Calculated properties

Within HSE06, Ge3SiO8 (No. 65) is found to have a calculated minimum direct band gap of 4.44 eV.
CdMgPo2 (No. 160) was studied in HSE06, where its calculated minimum direct band gap equals 0.88 eV.
Within HSEsol, TiTlCsO3 (No. 129) is found to have a calculated minimum direct band gap of 3.30 eV, a density of 6.68 g/cm³ and a formation energy with respect to competing phases of 55 meV/atom.
Within r2SCANh, YSeF (P21/m) is found to have a calculated minimum direct band gap of 3.17 eV, a density of 4.82 g/cm³ and a formation energy with respect to competing phases of 12 meV/atom.